Calculated properties

crystal; space group; system; functional; remark; result
first transition state in the aqueous oxidation of the Ge-Ge bond of Ge(GeH3)2(OH)-GeH3 (a cluster model of germanium) by H2O2 with F⁻; -; "3 further explicit waters, etchant at 1 mol/L, its parts already together, multistep oxidation; at this point: Ge-O forms and 2 H transfers"; ωB97M-V/SMD//B3LYP-D4; -; "Wiberg bond index of the Ge–Ge bond to the leaving group 0.96; IAO net charge q(Ge) of the central atom 0.44 e; intrinsic atomic orbital (IAO) charge of the departing germanium 0.28 e; bond order (Wiberg) of the nascent Ge–O bond 0.12"
V_O + 2F defect close to the Al₂O₃/GaN(0001) interface; -; 1.1 Å into amorphous Al₂O₃ from interface 2 (N face, (0001̄), of GaN); HSE06; "one site in one model; the defect moves or rebonds away from this site; not checked against measurements"; "passivation reaction energy relative to F₂ molecules, with the Fermi level at GaN midgap (negative if exothermic) -8.69 eV; passivation reaction energy (negative if exothermic) from 2 HF, releasing H2 (Fermi level at mid-gap of GaN) -2.88 eV"
Sb at the Σ11 (332)[11̄0] symmetric tilt grain boundary in bcc Mo; -; 0.93 nm² per solute atom; PBEsol; only its sign in r2SCAN was checked against measurements; Rice-Wang change in work of separation per solute atom, solute left in its as-cleaved position (negative if embrittling) -1.60 eV
an extra Zn atom in amorphous La2O3; -; mean over cells' lowest sites; r2SCAN+rVV10 on r2SCAN geometries; "not checked against measurements; a learned potential made the glass; charge or spin leaves the guest in some cells"; ε(+2/0) − Ev 2.64 eV
reaction Rh(C2H4)2(acac)* → Rh(C2H4)(acac)* + C2H4* on Rh(111) precovered with 23.5 B per nm²; -; 1.57 nm² cell, acac: acetylacetonate; harmonic transition-state theory on r2SCAN+rVV10//rev-vdW-DF2; "the same calculation in rev-vdW-DF2 missed its lab check on clean surfaces' barriers; the layer has a lower arrangement that the search missed; the surface itself rearranges; the search may have missed a lower arrangement of the layer; the slab's lower magnetic state isn't used; may be too fast, as any rise to the separated fragments isn't counted"; log₁₀ of the surface reaction probability per collision from the gas phase at 300 °C 0.0
amorphous indium gallium zinc oxide with an atomic ratio of In:Ga:Zn = 3:1:1; -; "O atom (of a hydroxyl; neighbours In at 2.17 Å (which has 5 O), In at 2.37 Å (6 O), In at 2.55 Å (6 O); H at 0.993 Å; 0.99 Å from the defect) at interstitial H (charge +1; as a hydroxyl; nearest metals In at 2.4 Å, Zn at 2.6 Å, In at 2.6 Å, In at 2.9 Å and Ga at 3.0 Å), 1 eV smearing, energy calibration from the experimental ZnO peak position"; r2SCAN with half a core hole; "not checked against measurements; a learned potential made the glass"; "O K-edge XAS peak cross-section (1st of 5 peaks) 0.82 Mb; absolute height of the 2nd of 5 peaks in the oxygen K-edge absorption spectrum 1.18 Mb; oxygen K-edge X-ray absorption cross section at peak 3 of 5 1.20 Mb; O K-edge XAS peak cross-section (peak 4 of 5) 0.98 Mb; O K-edge XAS peak cross-section (peak 5 of 5) 0.49 Mb"
the reaction C2H5* → CH3CH* + H* on Al-terminated Ni2Al3(10-11); -; -; optB88-vdW//rev-vdW-DF2; the same calculation in rev-vdW-DF2 missed its lab check; intrinsic activation energy of the surface step, from the adsorbed reactant 1.52 eV
amorphous In-Zn oxide (In:Zn = 1:2); -; O atom (neighbours Zn at 1.94 Å (which has 4 O), Zn at 1.98 Å (4 O), Zn at 2.00 Å (4 O), In at 2.16 Å (6 O)), defect-free, quenched sample 3, 1 eV broadening, energy scale calibrated to ZnO's measured peak; r2SCAN with half a core hole; "not checked against measurements; a learned potential made the glass"; "O K-edge XAS peak cross-section (1st of 3 peaks) 1.11 Mb; absolute height of the 2nd of 3 peaks in the oxygen K-edge absorption spectrum 1.01 Mb; oxygen K-edge X-ray absorption cross section at peak 3 of 3 0.51 Mb"
one He atom on free-standing monolayer 1H-WS2 with a vacancy of one W and three of its S neighbours (cut from the upper face); -; at the transition state for passing through; HSE06-D3(BJ) on r2SCAN+rVV10 geometries; the defect has reconstructed, with an atom moved to another site; theoretical E_gap(Γ) for a sheet supercell of 77 atoms 0.81 eV
c-boron monoarsenide; -; interstitial hydrogen atom, net spin moment: 0 μB for charge +1, 1 μB for charge 0; HSE06 + one-dimensional multiphonon theory; "from an extrapolated curve; other routes probably dominate; such values missed their lab check badly, and real capture can be far faster"; "electron trapping cross-section at 300 K, direct multiphonon mechanism, trap charge +1 before capture 3.2e-20 cm²; electron trapping cross-section at 150 K, direct multiphonon mechanism, trap charge +1 before capture 5.8e-22 cm²; electron trapping cross-section at 450 K, direct multiphonon mechanism, trap charge +1 before capture 5.7e-19 cm²; direct multiphonon electron capture coefficient at 300 K for the defect in charge state +1 6.2e-13 cm³/s; local Arrhenius activation energy of the electron-capture cross-section σn at about 300 K, trap charge +1 before capture 0.18 eV"
SiCO glass without hydrogen (carbon content 9 at.%, represented by Si₄₂C₁₀O₆₄); -; reaction Si-C + CH3OH → Si-OCH3 + H-C of one molecule with one Si-C bond, for one 2.05 Å bond picked to give a low-energy transition state, where C bonded to 4 Si (at 100°, 101° and 113° to the bond) is displaced from Si bonded to 2 O and 2 C; r2SCAN+rVV10; "not checked against measurements; the glass is a bond-switching model"; insertion energy of the intact molecule from the gas phase to a site beside the bond in the empty glass -0.55 eV
CH₃CCH₂* → CH₂CCH₂* + H*, Al/Cu-terminated η2-CuAl(001), axes b < c < a; -; -; harmonic transition-state theory on RPBE//rev-vdW-DF2; -; "log10 of the forward rate coefficient in s⁻¹ at 200 °C 4.9; log10 of the forward rate coefficient in s⁻¹ at 300 °C 6.2; log10 of the forward rate coefficient in s⁻¹ at 400 °C 7.1; log₁₀(k_−1/s⁻¹), reverse step, per site with θ = 1 for each reacting adsorbate, T = 300 °C 3.7"
reaction Sc(Me-amd)Cp2* → ScCp2* + Me-amd* on Al/Sc-terminated Al3Sc(111) precovered with 2.5 CH3CH(CH2)CH3 per nm²; -; 2.03 nm² cell, Me-amd: N,N'-dimethylacetamidinate; RPBE//rev-vdW-DF2; the barrier may be far too high, as the path may not begin at the reactant's lowest pose; ETS − E(gas-phase reactant) 4.43 eV
α-cristobalite SiO2(101) with 4.9 single silanols per nm²; -; band of the torsion of OH bonded to Hf (one mode per cell) at the reacting site after the step O-HfI3* + H2O → O-HfI2(OH)* + HI (earlier: HfI4 binds at O-H and loses I as HI), 1.6 nm² cell; rev-vdW-DF2; "such values missed their lab check in r2SCAN+rVV10; the product may have lower forms; less sure, as it couples to atoms that were held"; harmonic vibrational wavenumber ν̃ 337 cm⁻¹
amorphous Ga-Zn oxide (Ga:Zn = 1:2); -; Zn atom (bonded to 4 O at 1.89 to 2.00 Å), defect-free, quenched sample 7; HSE06 on r2SCAN geometries; "such values missed their lab check; a learned potential made the glass"; ⁶⁷Zn quadrupole coupling constant (C_Q) -9.9 MHz
AlN(0001), with NH2 on three in four of the top Al atoms and NH3 on the rest, then modified (NH2 replaced by F: 1.0 per nm²); -; recoil ejection of AlF from the surface, kick along the outward normal to the group AlF as a whole, which has 3 Al-N bonds to the surface and whose Al lies 2.52 Å below the highest atom, 1.00 nm² cell at 0 K; r²SCAN; not checked against measurements; frozen-fragment dissociation energy for loss of neutral AlF 9.94 eV
monoclinic zirconium(IV) oxide; P2₁/c, monoclinic; palladium on the zirconium site, total magnetization (μB): 2 for q = +2, 1 for q = +1, metastable minimum for q = +2; HSE06; "the same atoms are lower as another defect; such values missed their lab check"; "1D effective phonon energy ħΩ, charge +2, +2/+1 CCD 31 meV; E(q = +1, Req of q = +2) − E(q = +1, Req of q = +1) 1.21 eV; dimensionless Huang–Rhys coupling constant S for the defect relaxing in charge state +1 from its charge +2 geometry 29; 1D effective phonon energy ħΩ, charge +1, +2/+1 CCD 36 meV; photoluminescence linewidth at 0 K for recombination of a conduction-band electron with the defect in charge state +2 0.56 eV"
freestanding (101)-oriented tetragonal ZrO₂ (P42/nmc) thin film with a thickness of 6 cation layers; -; bare surfaces, (hkl) referred to 3.6 × 3.6 × 5.2 Å, 1 Ce-for-Zr substitution per 45 Å² cell, dopants in the outermost cation layer; r2SCAN+rVV10; not checked against measurements; "solution energy per cerium atom from fluorite CeO₂, releasing monoclinic ZrO₂ -0.639 eV per Ce; change in E_vac(dopant side) − E_vac(far side) due to doping -0.35 eV"
hydroxylated α-Al₂O₃(0001) with a bridging OH density of 15.3 nm⁻²; -; band of the Al-O stretch of OH bonded to two Al (2 modes per cell) at the reacting site after the step O-H* + Si(nPr)Cl3 → O-Si(nPr)Cl2* + HCl, 1.4 nm² supercell; PBEsol; "not checked against measurements; the product may have lower forms; less sure, as it couples to atoms that were held"; IIR per cell (E ⊥ surface) 10 km/mol
the reaction SiHI2* → SiI2* + H* on Si-terminated Mo3Si(110) precovered with 5.9 O per nm²; -; 1.35 nm² cell; r2SCAN+rVV10//rev-vdW-DF2; "the same calculation in rev-vdW-DF2 missed its lab check on clean surfaces' barriers; the layer rearranges into a higher form than its reference, and a lower one may exist"; intrinsic activation energy of the surface step, from the adsorbed reactant 0.95 eV
monoclinic hafnium(IV) oxide; -; lanthanum on the hafnium site neighboring an interstitial copper atom, total magnetization (μB): 0 for q = +2, 1 for q = +1, metastable minimum for q = +1; HSE06; such values missed their lab check; photoluminescence linewidth at 0 K for recombination of a conduction-band electron with the defect in charge state +2 0.58 eV
diamond cubic Si; Fd-3m; B on Si's site next to Te on Si's site, charge 0, spin 1/2, about Cs symmetry, nucleus: Si with 4 Si at 2.35 to 2.36 Å, 5.78 Å from the atom with the most spin, mean of 4 alike; PBEsol on HSE06 geometries; "the cell is far too small for this state; sensitive to the k-mesh; the isotropic part lacks core polarization"; "²⁹Si Fermi contact term -19.2 MHz; axial spin-dipolar term b of the ²⁹Si A-tensor (A∥ = a_iso + 2b) -0.23 MHz"
a shorted capacitor of polar (Pca21) ZrO2 (001) between N-ended VN(111) electrodes; -; 8 cation planes thick, rock-salt VN strained to fit the film, abrupt single-domain model, polarization counted from cubic fluorite; RPBE on r2SCAN+rVV10 geometries; "the same calculation in r2SCAN+rVV10 missed its lab check; the electrode is strained by up to 5.0%; an electrode reconstructed; includes any change in the interface's bonding"; n-type Schottky barrier for P away from the electrode relative to P toward it -0.85 eV
amorphous In-Ga oxide (In:Ga = 2:1); -; O atom (neighbours In at 2.07 Å (which has 5 O), In at 2.08 Å (5 O), In at 2.11 Å (6 O)), defect-free, quenched sample 6, 1 eV broadening, energy scale calibrated to ZnO's measured peak; r2SCAN with half a core hole; "such values missed their lab check; a learned potential made the glass"; "onset energy of the oxygen K-edge NEXAFS spectrum at the 0.25 Mb level 531.15 eV; normalized first moment of the O K-edge XAS spectrum over 528–548 eV 538.54 eV; O K-edge XAS peak position (1st of 4 peaks) 533.1 eV; O K-edge XAS peak position (peak 2 of 4) 538.3 eV; O K-edge XANES peak position (peak 3 of 4) 543.9 eV; energy of the 4th of 4 peaks in the oxygen K-edge X-ray absorption spectrum 546.9 eV"